{"formula": "Si(110), with one H on each top Si atom", "case": "etch step (*Si)(*SiH)2Si(OH) + HF(g) → (*Si)(*SiH)SiF(OH) + *SiH2 (HF breaking the Si-Si chain bond), 1.25 nm² cell", "xc": "rev-vdW-DF2//r2SCAN+rVV10", "remark": "r2SCAN+rVV10 missed its lab check on barriers", "activation barrier relative to the adsorbed reactants [eV]": 1.76, "transition-state energy relative to the separated reactants [eV]": 1.33, "back-reaction barrier [eV]": 1.47}
{"formula": "amorphous SiO2 with 4.1 OH per nm²", "case": "etch step (*O)3Si(OH) + HF(g) + NH3(g) → (*O)3SiF + H2O(g) + NH3(g) (HF replacing OH, with NH3 as the proton's relay), at a site where one Si atom starts bonded to O at 1.60, O at 1.63, O at 1.64, O at 1.64 Å, 1.45 nm² cell", "xc": "ωB97M-V//r2SCAN+rVV10", "remark": "r2SCAN+rVV10 missed its lab check on barriers; a higher saddle may lie on the way; one patch of a glass that a learned potential made; one site of one small amorphous model; the surface is metastable, as it has a lower form", "activation barrier relative to the adsorbed state [eV]": 0.87, "transition-state energy relative to the separated reactants [eV]": -0.75, "ETS − E_intermediate for the reverse step [eV]": 0.37, "overall energy barrier, desorption included (largest energy rise from any state to any later state) [eV]": 1.38}